Calculated properties

Crystal, System, Method, Remark, "Infrared intensity (per cell, field normal to the surface) [km/mol]"
OH-terminated α-cristobalite SiO2(101) with 4.9 single Si-OH groups per nm², "band of the Hf-O stretch of OH bonded to Hf and Ta (mixed with the Ta-O stretch of OH bonded to Hf and Ta; one mode per cell) at the reacting site after the step Ta-O-H* + HfCl4 → Ta-O-HfCl3* + HCl (earlier: TaCl5 binds at O-H and loses Cl as HCl, then H2O replaces the grafted group's Cl with OH, releasing HCl (four times)), 1.6 nm² per periodic cell", rev-vdW-DF2, not checked against measurements; the product may have lower forms, 2.4